Compound & Symmetry & Case & Method & Remark & Result \\
\hline
LiF surface with (100) orientation & - & reaction Li* + F* + SiCl4(g) → LiCl* + SiFCl3(g) at a top Li atom (originally bonded to 5 F), 1.18 nm² cell & RPBE//r2SCAN+rVV10 & not checked against measurements & ΔE_rxn for the ligand-uptake step -0.01 eV \\
the gas-phase silylation Ir(CH2CHCHCH2)Cp + SiH4 → Ir(CH2CHCHCH2)(SiH3) + CpH & - & - & r2SCAN-D4//ωB97X-D3(BJ) & not checked against measurements & enthalpy of the singlet transition state for step 1 of 2 relative to the separated reactants at 298 K 98.6 kJ mol⁻¹ \\
the reaction IrO(CH2CHCHCH2)* → IrO* + CH2CHCHCH2* on Ir(111) & - & - & optB88-vdW//rev-vdW-DF2 & this method puts whole depositions too far uphill & ΔEr (each adsorbed species calculated separately) -0.54 eV \\
reaction Ru(Me-amd)(CO)* → Ru(Me-amd)* + CO* on Ru/Si-terminated CsCl-type RuSi(110) & - & Me-amd: N,N'-dimethylacetamidinate & harmonic transition-state theory on r2SCAN+rVV10//rev-vdW-DF2 & the same calculation in rev-vdW-DF2 missed its lab check on barriers & log10(k1/s⁻¹), forward step, T = 200 °C 2.1; log10(k1/s⁻¹), forward step, T = 300 °C 3.9; log10(k1/s⁻¹), forward step, T = 400 °C 5.2; 300 °C reverse rate constant per site at unit coverages, log10(k/s⁻¹) 8.5 \\
the gas-phase ion-pair formation e⁻ + Zr(OMe)3 → Zr(OMe)2⁺ + OCH3⁻ + e⁻ & - & - & r2SCAN-D4//ωB97X-D3(BJ) & not checked against measurements & 0 K thermochemical threshold energy 9.29 eV \\
amorphous SiO2 with one OH group to six Si (modelled as Si36O75H6) & - & one HF molecule, at one cell's bottleneck, in a ring of 9 Si and 9 O atoms, centred 2.63 Å from the nearest atom of the undisturbed glass, closest contact H to O 1.72 Å, at the transition state & r2SCAN+rVV10 & the glass is a bond-switching model; a lower path may be missing & maximum guest harmonic frequency in the frozen-host approximation 3700 cm^-1; 2nd highest harmonic normal-mode frequency of the gas species with the glass network fixed 670 cm^-1; 3rd largest harmonic wavenumber of the guest species with the host immobilized 570 cm^-1; 4th highest harmonic vibrational wavenumber of the guest in the rigid glass 190 cm^-1; 5th highest harmonic vibrational wavenumber of the guest in the rigid glass 100 cm^-1 \\
Al3Ta & I4/mmm, no. 139 & 0.2 at.% excess Ta, D022 structure & PBEsol + dilute-defect thermodynamics & the same calculation in r2SCAN missed its lab check on diffusion in compounds; a lower path may exist & total effective activation energy (vacancy formation plus migration) for diffusion perpendicular to the c axis by Ta vacancies at 300 °C 6.43 eV; total effective activation energy for diffusion perpendicular to the c axis by vacancy pairs (divacancies) at 300 °C, formation plus migration 5.80 eV \\
the reaction HI* + O* → OH* + I* on Al/Ir-terminated IrAl(110) & - & - & harmonic transition-state theory on optB88-vdW//rev-vdW-DF2 & the same calculation in rev-vdW-DF2 missed its lab check on barriers & log10 of the forward rate constant in s⁻¹ at 200 °C, per site at unit coverages 13.0; log10 of the forward rate constant in s⁻¹ at 300 °C, per site at unit coverages 13.1; log10 of the forward rate constant in s⁻¹ at 400 °C, per site at unit coverages 13.0; 300 °C reverse rate constant per site at unit coverages, log10(k/s⁻¹) 2.8 \\
ZrO2 & P42/nmc & interstitial Li & DD-RSH-CAM & a lower state may be missing; this method missed its lab check on levels & ZPL (h⁺ capture at q = 0) 6.28 eV; relaxation energy E_rel (hole capture, initial charge 0) 1.00 eV; mean phonon energy of the q → q + 1 hole-capture transition with q = 0 70 meV; lower limit of the Huang-Rhys parameter for hole capture at q = 0 14.3; classical energy barrier for hole capture by multiphonon emission at charge 0 6.99 eV; vertical emission energy for radiative hole capture by the 0 state 5.29 eV \\
TiSi & Pnma & free-standing 1.3 nm thick (100) film, 16 atomic layers, both faces Ti-terminated and cut 0.86 Å above the next Si layer & r2SCAN & - & relaxed d_1,2 (top layer = 1) 0.322 Å; relaxed d_2,3 (top layer = 1) 0.774 Å; relaxed d_3,4 (top layer = 1) 0.841 Å \\
AlCu & C2/m, no. 12 & Al_Cu–V_Cu defect complex, cell with β = 125° & r2SCAN & this method missed its lab check on diffusion in compounds; a lower path may exist & energy barrier for migration in the a direction, Em 1.55 eV; diffusion activation energy Q along the a axis, defect formation plus migration, stoichiometric composition at 300 °C 2.33 eV; migration barrier along the a axis relative to the lowest metastable state on the path 1.47 eV; migration barrier along b 1.53 eV; E_f + Em for diffusion along [010], stoichiometric crystal at 300 °C 2.31 eV; migration barrier along the b axis relative to the lowest metastable state on the path 1.38 eV \\
α-Al2O3 & R-3c & C on Al's site next to C on Al's site, charge +2, atom: C with 3 O at 1.27 to 1.32 Å, part of the defect & r2SCAN ΔSCF & such values missed their lab check & C 1s BE shift due to initial-state effects, relative to the C-on-Al defect at q = +1 -0.06 eV \\
an isolated pair of neutral H and Ba atoms & - & lowest electronic state found, classical scattering by the repulsive part of the potential, H striking Ba at rest, by laboratory energy & scalar-relativistic r2SCAN & not checked against measurements & cross-section for nuclear stopping at an energy of 101 eV 2.04 eV Å²; cross-section for nuclear stopping at an energy of 302 eV 2.75 eV Å²; cross-section for nuclear stopping at an energy of 1007 eV 3.27 eV Å²; cross-section for nuclear stopping at an energy of 3022 eV 3.18 eV Å² \\
amorphous indium gallium zinc oxide with an atomic ratio of In:Ga:Zn = 1:3:2 & - & O atom (bonded to 2 Ga and 1 Zn; 2.86 Å from the defect) at an O vacancy holding two H (charge +2; as one H on metal and a hydroxyl; the missing O was bonded to 1 Ga and 3 Zn; nearest metals Ga at 1.7 Å, Zn at 2.1 Å, Zn at 2.2 Å, Zn at 2.7 Å and Ga at 3.0 Å) & HSE06 on r2SCAN geometries & such values missed their lab check; a learned potential made the glass; includes a lasting rearrangement of the glass & ¹⁷O C_Q 5.87 MHz \\
Cu2Lu & Imma, no. 74 & r2SCAN structure, axes a < b < c & LAK + Boltzmann transport with a constant mean free path & the same calculation in r2SCAN missed its lab check & apparent carrier concentration from the magnitude of the mean Hall coefficient at 295 K 13.4 ×10²² cm⁻³; Hall mobility at 295 K divided by the mean free path in nm 0.413 cm²/(V s) \\
zinc blende SZn & F-43m, no. 216 & P interstitial migration, path: the lowest for long-range travel, charge -1 & PBEsol & a rival form or path lies close; not checked against measurements & lowest principal value of the migration dipole tensor, P_saddle − ⟨P_ground⟩ with the ground state averaged over its orientations (positive when it dilates the lattice) -6.4 eV; intermediate principal value of the saddle-point elastic dipole tensor relative to the orientation-averaged ground state (positive = expansive) 1.4 eV; maximum eigenvalue of the elastic dipole difference P_saddle − ⟨Pgs⟩, with ⟨ ⟩ the average over orientations (positive = expansive) 4.3 eV \\